Relaxed structures from a DFT study of interstitial H at the In core of the 90° Shockley partial in InP (F-43m)

They can include metastable forms and reference structures, such as a clean host or a free molecule. Learned potentials proposed many of the starting structures, and made any amorphous part.

The defect in the dipole's cell (HIn288P288, charge -1), relaxed in r2SCAN:
577
Lattice="20.4103 -20.5032 0.021 22.9027 20.5032 -0.0398 0 0 16.707" pbc="T T T"
P 21.216 -17.526 0.03
In 23.603 -16.661 0.031
P 16.273 -14.103 0.032
P 23.503 -14.105 0.014
In 18.686 -13.248 0.027
P 11.418 -10.683 0.037
P 18.669 -10.683 0.015
In 13.84 -9.813 0.015
In 21.081 -9.828 0.008
P 21.129 -7.266 0.001
In 30.656 -6.496 -0.001
In 8.95 -6.384 0.028
In 16.333 -6.402 0.002
P 8.856 -3.82 0.027
In 3.959 -2.989 0.025
P 39.67 -0.435 -0.003
In 1.116 0.423 0.023
In 8.192 0.453 0.044
P 36.861 2.927 0.021
P 15.014 3.111 -0.012
In 39.263 3.828 0.01
In 17.392 3.913 -0.009
P 31.889 6.349 0.033
P 24.604 6.418 -0.016
P 17.445 6.453 -0.004
In 34.318 7.225 0.022
In 19.836 7.299 -0.014
In 27.03 7.255 -0.009
P 19.837 9.847 -0.003
P 27.055 9.82 -0.006
In 15.041 10.659 0.02
In 22.235 10.7 -0.011
In 29.475 10.672 0.013
P 29.439 13.24 -0.004
P 22.177 13.254 -0.007
In 17.353 14.108 0.014
In 24.58 14.102 -0.011
P 24.454 16.658 -0.019
In 19.588 17.523 0.002
P 37.628 -3.852 0.056
In 33 -3.061 0.137
P 3.548 -0.447 0.084
In 37.192 0.341 0.081
In 31.894 3.759 0.086
P 14.987 13.198 0.068
In 14.564 0.6 0.206
P 33.662 -0.704 0.523
In 12.081 0.596 1.496
P 12.758 -3.731 1.944
In 12.671 -6.314 2.042
P 29.985 -0.511 1.993
P 22.954 -0.428 2.042
In 25.409 0.434 1.961
P 11.438 3.036 2.033
P 25.719 2.985 2.042
In 28.185 3.801 2.042
In 9.069 7.294 2.036
P 17.618 -17.515 2.127
In 20.018 -16.658 2.121
P 19.911 -14.099 2.109
P 27.087 -14.054 2.073
In 15.021 -13.283 2.123
In 22.311 -13.245 2.103
P 15.034 -10.695 2.109
P 22.279 -10.688 2.093
P 29.454 -10.675 2.069
In 31.868 -9.88 2.077
In 10.216 -9.779 2.127
In 17.458 -9.83 2.105
In 24.676 -9.823 2.089
P 31.854 -7.352 2.069
P 17.514 -7.26 2.104
P 24.706 -7.272 2.08
P 10.23 -7.186 2.114
In 19.94 -6.406 2.091
In 27.108 -6.43 2.07
P 27.197 -3.878 2.058
P 5.225 -3.819 2.123
P 20.096 -3.845 2.091
In 22.524 -2.967 2.066
In 29.594 -3.043 2.054
In 15.285 -2.933 2.06
In 36.479 -2.876 2.149
P 15.914 -0.445 2.119
In 4.794 0.433 2.146
In 18.287 0.431 2.098
In 40.861 0.431 2.073
P 4.395 2.977 2.088
P 18.515 2.987 2.076
In 35.576 3.653 2.138
In 6.749 3.907 2.058
In 20.909 3.863 2.069
In 13.799 3.954 2.052
P 35.513 6.283 2.098
P 21.007 6.42 2.074
P 28.251 6.377 2.068
P 13.848 6.482 2.078
In 30.689 7.219 2.128
In 16.252 7.283 2.084
In 23.411 7.283 2.072
P 16.244 9.824 2.1
P 23.436 9.842 2.079
P 30.707 9.809 2.099
In 18.63 10.693 2.084
In 25.847 10.696 2.08
P 18.571 13.24 2.088
P 25.809 13.258 2.081
In 20.959 14.1 2.081
In 28.224 14.12 2.087
P 20.828 16.648 2.073
In 23.212 17.509 2.068
P 22.87 20.057 2.064
In 34.219 -6.436 2.189
In 7.645 -2.921 2.152
P 7.256 -0.375 2.246
P 36.027 -0.396 2.19
P 33.055 2.835 2.206
P 34.147 -3.911 2.268
In 32.397 0.313 2.423
P 12.332 -0.43 3.869
In 28.82 0.42 4.021
P 30.648 -4.065 4.119
In 26.083 -2.988 4.145
In 11.638 -2.895 4.098
P 26.429 -0.443 4.119
In 37.411 0.413 4.086
P 14.933 2.973 4.118
P 22.092 2.992 4.15
In 10.272 3.948 4.128
In 24.516 3.855 4.131
P 10.265 6.485 4.121
In 27.042 7.273 4.149
P 21.227 -17.519 4.209
In 23.621 -16.661 4.201
P 16.294 -14.086 4.206
P 23.509 -14.106 4.189
In 18.705 -13.238 4.197
In 25.9 -13.245 4.179
P 11.419 -10.69 4.207
P 18.68 -10.678 4.188
P 25.855 -10.696 4.173
In 28.253 -9.865 4.161
In 13.83 -9.779 4.185
In 21.09 -9.826 4.182
P 21.135 -7.269 4.175
P 28.249 -7.329 4.158
P 13.858 -7.189 4.164
In 30.663 -6.58 4.156
In 16.308 -6.37 4.187
In 23.54 -6.4 4.166
In 9.026 -6.248 4.202
P 37.698 -3.866 4.185
P 16.428 -3.804 4.191
P 23.675 -3.847 4.158
P 9.064 -3.637 4.207
In 3.932 -2.994 4.2
In 18.897 -2.965 4.171
P 3.553 -0.448 4.183
P 19.36 -0.433 4.224
P 39.832 -0.436 4.22
In 1.142 0.432 4.177
In 14.729 0.402 4.197
In 21.792 0.441 4.153
P 29.364 2.939 4.161
P 36.908 2.965 4.224
P 7.885 3.104 4.154
In 17.322 3.842 4.154
In 39.302 3.856 4.179
P 31.888 6.318 4.231
P 17.412 6.398 4.168
P 24.619 6.419 4.151
In 34.315 7.217 4.175
In 12.662 7.303 4.165
In 19.807 7.266 4.161
P 12.648 9.836 4.162
P 19.823 9.82 4.167
P 27.079 9.845 4.162
In 15.05 10.656 4.189
In 22.22 10.685 4.167
In 29.503 10.722 4.175
P 15.019 13.191 4.221
P 22.168 13.239 4.169
P 29.507 13.307 4.167
In 17.387 14.097 4.181
In 24.569 14.093 4.167
P 24.436 16.647 4.161
In 19.653 17.521 4.177
In 31.883 3.716 4.287
In 32.95 -3.103 4.376
In 8.369 0.587 4.383
P 32.286 -0.618 5.011
In 10.853 0.588 5.658
P 30.217 -0.633 5.892
In 27.116 -6.442 6.249
P 27.205 -3.891 6.236
P 20.095 -3.848 6.25
In 29.608 -3.119 6.192
In 22.518 -2.974 6.244
P 36.245 -0.462 6.186
P 22.931 -0.436 6.246
In 25.334 0.463 6.218
P 11.444 3.035 6.181
P 18.49 2.981 6.245
P 25.691 3.006 6.233
In 20.898 3.849 6.234
In 13.833 3.865 6.219
In 28.139 3.856 6.212
P 13.843 6.417 6.231
P 21 6.409 6.246
P 28.234 6.417 6.248
In 9.071 7.287 6.22
In 23.407 7.269 6.238
In 28.211 14.096 6.248
P 17.628 -17.505 6.317
In 20.03 -16.649 6.303
P 19.914 -14.092 6.29
P 27.088 -14.062 6.279
In 15.071 -13.226 6.289
In 22.317 -13.242 6.279
P 15.051 -10.654 6.273
P 22.282 -10.685 6.272
P 29.456 -10.674 6.252
In 31.861 -9.859 6.273
In 10.216 -9.778 6.289
In 17.476 -9.816 6.274
In 24.68 -9.822 6.259
P 17.525 -7.255 6.262
P 24.71 -7.27 6.255
P 31.853 -7.325 6.27
P 10.228 -7.186 6.286
In 34.245 -6.489 6.331
In 19.947 -6.404 6.261
In 12.666 -6.307 6.273
P 5.199 -3.852 6.277
P 12.738 -3.719 6.278
In 36.532 -3.009 6.272
In 7.606 -2.93 6.27
In 15.245 -2.916 6.3
P 6.994 -0.438 6.303
In 4.626 0.427 6.306
In 18.127 0.437 6.299
In 40.957 0.455 6.286
P 4.385 2.984 6.276
In 35.673 3.842 6.298
In 6.753 3.894 6.263
P 35.558 6.409 6.278
In 30.675 7.248 6.286
In 16.236 7.264 6.255
P 16.24 9.81 6.272
P 23.43 9.829 6.252
P 30.701 9.829 6.268
In 18.632 10.67 6.257
In 25.843 10.678 6.25
P 18.585 13.217 6.259
P 25.798 13.238 6.253
In 20.97 14.091 6.266
P 20.849 16.641 6.267
In 23.232 17.513 6.263
P 22.954 20.068 6.268
P 34.201 -3.95 6.408
P 15.664 -0.38 6.418
P 33.248 2.923 6.397
In 33.912 0.432 6.711
P 10.581 -0.434 8.042
In 29.117 0.435 8.099
P 26.62 -0.428 8.219
P 25.877 -10.65 8.349
In 28.283 -9.817 8.339
P 28.307 -7.266 8.338
P 13.888 -7.229 8.339
In 23.544 -6.396 8.342
In 30.71 -6.428 8.349
P 30.79 -3.868 8.32
P 16.479 -3.846 8.344
P 23.688 -3.836 8.33
In 18.923 -2.985 8.344
In 26.099 -2.957 8.307
In 11.267 -2.908 8.266
P 19.36 -0.451 8.336
In 21.761 0.45 8.315
In 37.371 0.391 8.266
P 7.942 2.987 8.329
P 22.071 2.997 8.33
P 29.396 2.976 8.274
P 15.012 3.105 8.33
In 10.3 3.905 8.27
In 17.388 3.909 8.337
In 24.493 3.869 8.318
P 10.262 6.445 8.299
P 17.444 6.45 8.343
P 24.599 6.424 8.336
In 12.665 7.258 8.315
In 19.835 7.294 8.339
In 27.023 7.263 8.34
P 12.652 9.794 8.322
P 27.051 9.826 8.346
In 22.235 10.691 8.346
P 29.437 13.241 8.346
In 17.391 14.047 8.35
In 24.583 14.093 8.348
P 21.23 -17.517 8.396
In 23.617 -16.649 8.38
P 16.281 -14.089 8.386
P 23.517 -14.092 8.369
In 18.698 -13.238 8.378
In 25.898 -13.196 8.35
P 11.413 -10.667 8.388
P 18.674 -10.675 8.368
In 13.838 -9.804 8.366
In 21.087 -9.821 8.359
P 21.133 -7.261 8.353
In 8.947 -6.379 8.375
In 16.329 -6.401 8.354
P 37.691 -3.915 8.365
P 8.851 -3.82 8.37
In 3.963 -3 8.381
P 3.552 -0.459 8.428
P 39.776 -0.447 8.354
In 1.149 0.435 8.421
In 8.194 0.419 8.357
P 36.891 2.936 8.386
In 31.887 3.767 8.416
In 39.298 3.851 8.366
P 31.885 6.355 8.377
In 34.308 7.247 8.361
P 19.836 9.843 8.351
In 15.045 10.643 8.362
In 29.472 10.676 8.357
P 15.005 13.185 8.406
P 22.18 13.244 8.356
P 24.458 16.647 8.352
In 19.639 17.498 8.354
In 33.201 -3.08 8.573
In 14.566 0.594 8.552
P 33.944 -0.613 9.189
In 12.074 0.604 9.817
P 35.969 -0.615 10.167
P 12.751 -3.714 10.289
P 29.993 -0.497 10.267
In 25.381 0.447 10.309
P 27.086 -14.06 10.427
P 22.283 -10.683 10.445
P 29.45 -10.689 10.425
In 31.862 -9.901 10.425
In 24.681 -9.818 10.437
P 31.843 -7.37 10.42
P 24.715 -7.266 10.428
In 19.938 -6.406 10.442
In 27.118 -6.421 10.418
In 12.669 -6.301 10.395
P 27.215 -3.866 10.394
P 20.089 -3.844 10.441
In 22.515 -2.965 10.411
In 29.616 -3.04 10.393
In 15.284 -2.939 10.413
P 22.936 -0.425 10.392
P 4.393 2.977 10.446
P 11.445 3.039 10.355
P 18.512 2.99 10.428
P 25.709 2.994 10.392
In 28.171 3.816 10.392
In 6.746 3.903 10.377
In 20.907 3.865 10.426
In 13.809 3.952 10.394
P 35.503 6.312 10.44
P 21.004 6.421 10.432
P 28.244 6.388 10.419
P 13.848 6.479 10.425
In 9.072 7.276 10.384
In 16.254 7.275 10.433
In 23.409 7.28 10.431
P 16.245 9.814 10.448
P 23.433 9.838 10.439
P 30.704 9.822 10.446
In 18.634 10.681 10.444
In 25.846 10.688 10.439
P 25.806 13.249 10.442
In 20.962 14.091 10.444
In 28.221 14.106 10.442
In 23.216 17.507 10.435
P 22.855 20.056 10.443
P 17.63 -17.509 10.488
In 20.032 -16.649 10.481
P 19.911 -14.093 10.465
In 15.023 -13.275 10.473
In 22.313 -13.239 10.454
P 15.032 -10.69 10.46
In 10.213 -9.769 10.48
In 17.457 -9.829 10.458
P 17.512 -7.26 10.456
P 10.229 -7.177 10.464
In 34.226 -6.543 10.544
P 5.217 -3.836 10.484
In 36.51 -3.124 10.471
In 7.641 -2.963 10.501
P 15.926 -0.453 10.461
P 7.181 -0.42 10.53
In 4.737 0.427 10.484
In 18.296 0.434 10.454
In 40.851 0.442 10.467
In 35.542 3.704 10.453
In 30.678 7.237 10.466
P 18.574 13.229 10.457
P 20.829 16.644 10.45
P 33.022 2.881 10.562
P 34.163 -4.015 10.694
In 32.309 0.402 10.868
P 12.358 -0.433 12.227
In 28.813 0.418 12.328
P 26.424 -0.442 12.447
In 10.3 3.916 12.446
P 23.501 -14.107 12.544
In 25.891 -13.247 12.528
P 18.67 -10.691 12.541
P 25.848 -10.7 12.524
In 28.247 -9.877 12.514
In 13.831 -9.777 12.54
In 21.081 -9.835 12.533
P 21.13 -7.276 12.524
P 28.237 -7.341 12.508
P 13.859 -7.187 12.513
In 30.653 -6.605 12.513
In 16.31 -6.371 12.542
In 23.535 -6.404 12.513
P 30.622 -4.089 12.461
P 16.431 -3.805 12.545
P 23.667 -3.849 12.497
In 18.9 -2.964 12.525
In 26.073 -2.988 12.476
In 11.648 -2.903 12.456
P 39.561 -0.438 12.473
In 14.768 0.403 12.535
In 21.797 0.44 12.516
In 37.065 0.406 12.473
P 29.351 2.939 12.501
P 14.934 2.976 12.471
P 22.091 2.992 12.506
P 36.844 2.963 12.529
P 7.881 3.157 12.519
In 17.326 3.844 12.51
In 39.276 3.828 12.522
In 24.516 3.853 12.491
P 17.411 6.4 12.524
P 24.62 6.417 12.509
P 10.261 6.455 12.475
In 34.31 7.226 12.534
In 12.657 7.286 12.511
In 19.807 7.268 12.521
In 27.044 7.269 12.511
P 12.64 9.818 12.512
P 19.819 9.823 12.534
P 27.081 9.841 12.52
In 15.051 10.616 12.546
In 22.219 10.684 12.527
In 29.504 10.719 12.532
P 22.164 13.24 12.535
P 29.508 13.305 12.524
In 24.566 14.09 12.527
P 24.431 16.646 12.528
In 19.609 17.524 12.527
P 21.228 -17.523 12.568
In 23.617 -16.658 12.556
P 16.27 -14.11 12.556
In 18.686 -13.254 12.551
P 11.418 -10.683 12.559
In 9.029 -6.258 12.559
P 37.664 -3.879 12.598
P 9.07 -3.64 12.559
In 3.929 -3 12.56
P 3.538 -0.452 12.553
P 19.363 -0.432 12.584
In 1.12 0.426 12.556
In 31.845 3.78 12.639
P 31.872 6.361 12.576
P 15.019 13.145 12.59
In 17.376 14.074 12.551
In 7.982 0.653 12.665
In 32.918 -3.146 12.762
H 9.714 0.38 13.12
P 32.197 -0.657 13.274
P 30.159 -0.669 14.206
In 11.251 0.599 14.239
In 29.553 -3.16 14.533
P 19.894 -14.108 14.642
P 27.078 -14.052 14.633
In 22.298 -13.255 14.634
In 15.062 -13.237 14.647
P 15.048 -10.663 14.624
P 22.267 -10.697 14.624
P 29.446 -10.694 14.603
In 31.852 -9.884 14.625
In 17.472 -9.823 14.628
In 24.664 -9.834 14.61
P 31.83 -7.356 14.625
P 17.525 -7.26 14.615
P 24.689 -7.283 14.604
P 10.232 -7.189 14.645
In 27.094 -6.459 14.598
In 19.948 -6.407 14.613
In 12.672 -6.318 14.628
P 5.206 -3.851 14.634
P 20.1 -3.851 14.602
P 27.153 -3.909 14.573
P 12.75 -3.727 14.631
In 7.621 -2.957 14.623
In 22.525 -2.978 14.596
P 36.049 -0.454 14.603
P 22.951 -0.44 14.6
In 40.772 0.423 14.587
In 25.363 0.452 14.579
P 4.381 2.983 14.63
P 18.49 2.984 14.603
P 25.696 2.998 14.589
P 11.447 3.091 14.555
In 20.9 3.848 14.592
In 28.145 3.837 14.579
In 6.736 3.916 14.647
In 13.866 3.884 14.579
P 13.844 6.428 14.588
P 21.002 6.409 14.603
P 28.239 6.403 14.606
P 35.551 6.392 14.624
In 9.07 7.271 14.572
In 16.241 7.266 14.616
In 23.41 7.268 14.597
P 16.239 9.809 14.641
P 23.433 9.828 14.608
P 30.702 9.832 14.628
In 18.625 10.686 14.621
In 25.847 10.676 14.607
P 18.566 13.236 14.642
P 25.802 13.238 14.608
In 20.951 14.108 14.619
In 28.215 14.094 14.606
P 20.813 16.663 14.62
In 23.201 17.523 14.611
P 22.829 20.071 14.591
P 17.593 -17.519 14.655
In 20.003 -16.669 14.65
In 10.219 -9.784 14.65
In 34.222 -6.527 14.686
In 36.44 -2.988 14.672
In 15.259 -2.915 14.657
P 6.995 -0.45 14.704
In 4.609 0.427 14.675
In 18.134 0.438 14.66
P 33.19 2.966 14.713
In 35.627 3.818 14.658
In 30.673 7.252 14.657
P 34.144 -4.008 14.773
P 15.667 -0.375 14.774
In 33.625 0.45 15.046
P 10.57 -0.468 16.438
In 29.179 0.397 16.49
In 11.284 -2.955 16.628
P 26.654 -0.442 16.578
P 29.41 2.952 16.634
In 25.879 -13.207 16.712
P 25.852 -10.667 16.702
In 28.258 -9.85 16.69
P 28.257 -7.31 16.689
P 13.893 -7.238 16.693
In 23.539 -6.401 16.698
P 30.652 -3.966 16.665
P 16.485 -3.846 16.701
P 23.686 -3.841 16.686
In 18.932 -2.987 16.699
In 26.099 -2.964 16.67
P 19.369 -0.453 16.693
In 21.776 0.443 16.67
P 7.941 3.01 16.693
P 22.078 2.992 16.684
In 10.299 3.921 16.676
In 24.501 3.861 16.677
P 10.263 6.456 16.659
In 12.668 7.265 16.679
P 12.651 9.799 16.681
